Computed values

Compound & Symmetry & System & Functional & Remark & Result \\
\hline
C$_{2}$H$_{2}$* → 2 CH* on B-precovered Rh(111) (23.8 B/nm²) & - & surface cell area 1.01 nm² & RPBE//rev-vdW-DF2 & the surface itself rearranges; the layer rearranges into a lower form than its reference; the layer has a lower arrangement that the search missed; counts from the reactant's rearranged layer; the top may be too high, as its layer is in a higher form than the reactant's & transition-state energy relative to the adsorbed reactant 1.34 eV; reverse E$_{a}$ relative to isolated adsorbed products 1.49 eV \\
gas-phase ion-pair formation e⁻ + InCl(NMe2) → In(NMe2)⁺ + Cl⁻ + e⁻ & - & - & CCSD(T)//ωB97X-D3(BJ) & not checked against measurements & thermodynamic threshold (T = 0 K) 5.75 eV \\
hydroxylated m-HfO$_{2}$($\bar{1}$11) with terminal and bridging OH coverages of 2.3 and 2.3 nm⁻² & - & Cl atom (in Cl3Ti; bonded to Ti) of the adsorbed product of the step O-H* + TiCl4 → O-TiCl3* + HCl, areal coverage of 0.76 per square nanometer & PBEsol ΔSCF on r²SCAN+rVV10 geometries & its lab check passed, but had no case like this; the product may have lower forms & Cl 2p3/2 binding energy (referenced to the vacuum level of the adsorbate-free surface, calibrated to one measured line) 203.25 eV \\
a-In-Ga-Zn-O (In:Ga:Zn = 2:1:1) containing an O_i defect & - & net charge -1, bond distances: O-Zn 1.97 Å, O-In 2.13/2.19 Å & r2SCAN meta-GGA & a learned potential made the glass & AIM charge q(O) of that atom -1.05 e \\
clean (0001) surface of cobalt & - & surface Co atom (bonded to 9 Co, and to C of the adsorbate; level with the adsorbate-free surface's top heavy atom; one of 5 alike) beside reacted Pt(MeCp)Me3 (split into C7H10Pt (on Co) and 2 × CH3 (on Co)), areal coverage of 1.19 per square nanometer & r²SCAN on r²SCAN+rVV10 geometries & other products may be lower & ground-state Bader charge of Co 0.14 e; Bader charge of Co with the core hole (hole charge included) 0.01 e; ground-state local spin moment of Co 1.83 Bohr magnetons; site-resolved Co spin moment after core-hole creation 0.51 Bohr magnetons; spread of initial-state Co 2p3/2 binding-energy shifts over like sites (maximum minus minimum) 0.08 eV \\
polar orthorhombic (Pca21) ZrO2 with Ge on 6.25% of the cation sites & - & clamped to the polar phase's (111) plane at 0% biaxial strain, in its own lowest orientation, one quasi-random Zr30Ge2O64 cell & r²SCAN+rVV10 & not checked against measurements & short lattice constant of the pseudocubic cell 5.032 Å; b$_{pc}$ (a$_{pc}$ ≤ b$_{pc}$ ≤ c$_{pc}$) 5.061 Å; largest of the three pseudocubic cell lengths 5.305 Å \\
one Mo atom on free-standing pristine monolayer WSe$_{2}$ in the 1H phase, under 2% biaxial tension & - & - & r²SCAN+rVV10 & this method missed its lab check & adsorption energy at the most stable site, relative to the isolated atom (positive = bound) 2.15 eV; energy relative to bulk Mo at its deepest site 3.84 eV \\
gas-phase HfCl$_{3}$⁺ production via e⁻ + HfCl$_{3}$(OSiH$_{3}$) → HfCl$_{3}$⁺ + SiH$_{3}$O + 2e⁻ & - & - & CCSD(T)//ωB97X-D3(BJ) & not checked against measurements & thermodynamic threshold (T = 0 K) 13.99 eV \\
HBr adsorbed on the clean MgO(100) surface & - & undissociated, 0.71 molecules/nm² & r²SCAN+rVV10 & not checked against measurements; at best metastable, as a reacted form is lower in r2SCAN+rVV10 & E$_{ads}$ (negative for stable adsorption) -0.28 eV \\
Ru_3 on clean IrO$_{2}$(110) & - & lowest-energy structure found, unreacted with the surface & DFT (PBEsol) & the same calculation in r2SCAN+rVV10 missed its lab check; the thin slab distorts & ΔE per atom relative to bulk metal 1.98 eV; E$_{bind}$ per atom, free-atom reference (positive = stable) 5.79 eV \\
gas-phase reaction SeH(iPr) → Se + C3H8 & - & - & ωB97M-V//PBE0-D3(BJ) & not checked against measurements & enthalpy of reaction at 298 K 153.8 kJ/mol; reaction free energy at 298 K and 1 bar 120 kJ/mol; reaction free energy at 500 K and 1 bar 98 kJ/mol; reaction free energy at 700 K and 1 bar 76 kJ/mol \\
hexagonal Ni$_{3}$N & - & structure optimized with r2SCAN & HSE06 hybrid DFT & - & ρλ along the a axis at constant λ 19.2 ×10⁻¹⁶ Ω m²; ρ₀λ product along c (constant mean free path approximation) 9.65 ×10⁻¹⁶ Ω m²; resistivity scaling figure of merit ρλ (constant-λ approximation, from orientation-averaged σ) 14.5 ×10⁻¹⁶ Ω m² \\
gas-phase dissociative electron attachment e⁻ + AsH2(NHtBu) → AsH2 + NHtBu⁻ & - & - & CCSD(T)//ωB97X-D3(BJ) & not checked against measurements & thermodynamic threshold (T = 0 K) 1.71 eV \\
clean (0001) surface of ruthenium & - & S atom (bonded to 3 Ru of the surface) of reacted H2S (split into S (on Ru) and 2 × H (on Ru)), areal coverage of 0.99 per square nanometer & PBEsol ΔSCF on r²SCAN+rVV10 geometries & other products may be lower & binding energy E$_{b}$ of the sulfur 2p3/2 level with respect to the Fermi energy after calibration to one experimental line 161.64 eV \\
SiO$_{2}$/Si$_{0.75}$Ge$_{0.25}$(001) strained to Si & - & Si dangling bond (backed by two Si and one Ge, a centre of the Pb family) near the interface, 0.9 Å into the Si0.75Ge0.25 from interface 1, total charge 0, reaction: Si-H + HF → Si-F + H2 & r²SCAN+rVV10 + transition-state theory with a kT/h prefactor & one path at one site in one model; the products have a lower arrangement; not checked against measurements & log10 of the ZPE-corrected reverse rate constant in s⁻¹ at 125 °C -12.0; log10 of the ZPE-corrected reverse rate constant in s⁻¹ at 400 °C -1.6 \\
H-Si(110) surface with each top Si atom singly terminated & - & etch step (*Si)(*SiH)2SiF + HF(g) → (*Si)(*SiH)SiF2 + *SiH2 (HF breaking the Si-Si chain bond), 1.25 nm² surface cell & r²SCAN+rVV10 & - & Si-F distance at the transition state (a bond that the reaction forms) 1.91 Å; Si-H distance at the transition state (a bond that the reaction forms) 1.72 Å; scissile F–H bond length in the transition structure 1.26 Å; TS bond distance of the Si–Si bond cleaved in the reaction 2.67 Å; lower bound on the imaginary frequency of the transition state 927 cm^-1 \\
W substituting for one Al atom at a depth of 4.9 Å in Al/Sc-terminated Al$_{3}$Sc(111) & - & - & RPBE on rescaled rev-vdW-DF2 geometries & the same calculation in rev-vdW-DF2 missed its lab check on pure metals & substitution energy of W for Al relative to bulk W and bulk Al 1.42 eV \\
C dangling bond (backed by three Si, a C adatom on the hollow site) near the interface of SiO2 on the polar faces of 4H-SiC (model 4) & - & 0.4 Å inside the amorphous SiO$_{2}$ layer from interface 1, which it forms with the Si face ((0001)) of 4H-SiC & HISS & one site in one model; shallow levels aren't counted & trap charge state in equilibrium with E$_{F}$ at E$_{v}$ of 4H-SiC 1 e; stable charge q for a Fermi energy at the 4H-SiC conduction-band edge -1 e \\
In$_{2}$O$_{3}$(111) (bixbyite, initially clean) + 6.8 H(ads) per nm² & - & reaction H(g) → H(surface), 1.78 nm² surface cell & RPBE//r²SCAN+rVV10 & not checked against measurements; a rebuilt layer, which a real surface needn't reach; electrons probably enter the slab's conduction band, so it's sensitive to the cell and method & average ΔE of reaction over the coverage range from zero to the present coverage -2.41 eV \\
the reaction Al(dmap)(CH3)* → Al(CH3)* + dmap* on Ni(111) & - & dmap: 1-dimethylamino-2-propoxide & rev-vdW-DF2 & this method missed its lab check & transition-state energy relative to the adsorbed reactant 0.83 eV \\
Ru$_{2}$Al$_{3}$ & No. 139 & V_Ru–N complex & r²SCAN+rVV10 on rescaled r²SCAN geometries & not checked against measurements & log10 of the vacancy concentration per host atom required to trap 50% of the N at 100 °C -15.5; log10 of the vacancy concentration per host atom required to trap 50% of the N at 400 °C -8.8; log10 of the vacancy concentration per host atom required to trap 50% of the N at 800 °C -5.7 \\
gaseous ZnFI & - & name: fluoroiodozinc & binary-encounter-Bethe (BEB) theory on Hartree-Fock orbitals with an ωB97M-V threshold & not checked against measurements & total electron-impact ionization cross section at 100 eV 8.05 Å²; total electron-impact ionization cross section at 200 eV 6.60 Å²; total electron-impact ionization cross section at 500 eV 4.16 Å²; total electron-impact ionization cross section at 1000 eV 2.64 Å² \\
gas-phase dissociation Mo(iPrCp)H2 → MoH2 + iPrCp & - & - & PBE0-D3(BJ)//ωB97X-D3(BJ) & not checked against measurements & BDE at 0 K 3.37 eV \\
gaseous AlH(AsH3) & - & name: (arsine)hydridoaluminium & binary-encounter-Bethe (BEB) theory on Hartree-Fock orbitals with an ωB97M-V threshold & not checked against measurements & total electron-impact ionization cross section at 8 eV 0.275 Å²; total electron-impact ionization cross section at 10 eV 1.31 Å²; total electron-impact ionization cross section at 12 eV 2.42 Å²; total electron-impact ionization cross section at 15 eV 3.98 Å²; total electron-impact ionization cross section at 20 eV 6.53 Å²; total electron-impact ionization cross section at 30 eV 9.10 Å² \\